DFT results

Crystal  Space group  Case  Functional  Remark  Result
Ca₂GdO₃  P3̄m1, no. 164  interstitial S atom  DFT (r2SCAN)  with one O atom pushed out of its site  change in cell volume induced by one extra sulfur atom 36.2 Å3
V3Ga2C  P4132  interstitial S  DFT (r2SCAN)  with one C atom pushed out of its site  change in cell volume induced by one extra sulfur atom 22.6 Å3
Sc₂ZrN₃  Immm, no. 71  interstitial S atom  DFT (r2SCAN)  with one N atom pushed out of its site  change in cell volume induced by one extra sulfur atom 22.3 Å3
TaW₃  Fm3̄m, no. 225  interstitial S atom  DFT (r2SCAN)  -  change in cell volume induced by one extra sulfur atom 20.0 Å3; S-induced change in net cell magnetic moment (one atom added) 0.00 Bohr magnetons
Ta₃Al₂C  P4₁32, no. 213  interstitial S atom  DFT (r2SCAN)  with one C atom pushed out of its site  change in cell volume induced by one extra sulfur atom 20.2 Å3
ordered In₀.₁₂₅Ga₀.₈₇₅Sb  F4̄3m, no. 216  interstitial S atom  r2SCAN+rVV10  -  change in cell volume induced by one extra sulfur atom 24.0 Å3; S-induced change in net cell magnetic moment (one atom added) 0.00 Bohr magnetons
Sc₃Zr₅N₈  R3̄m, no. 166  interstitial S atom  DFT (r2SCAN)  with one N atom pushed out of its site  change in cell volume induced by one extra sulfur atom 23.7 Å3
ZnIn₂GeN₄  I4̄2m, no. 121  interstitial S atom  DFT (r2SCAN)  -  change in cell volume induced by one extra sulfur atom 20.4 Å3; S-induced change in net cell magnetic moment (one atom added) 0.00 Bohr magnetons
Sc3InN2  P63/mmc  interstitial S  DFT (r2SCAN)  with one N atom pushed out of its site  change in cell volume induced by one extra sulfur atom 24.0 Å3
HfZr₅N₅  C2/m, no. 12  interstitial S atom  DFT (r2SCAN)  with one N atom pushed out of its site  change in cell volume induced by one extra sulfur atom 11.9 Å3